PET-OMat-S (machine-learned potential) run on La2CoAg (space group P2/m) finished: ΔEf = -0.1 eV per atom
r2SCAN meta-GGA run on VMn2GaO6 (space group R3), -1.6% biaxial strain in the (0001) plane finished: volume per atom = 10 A^3/atom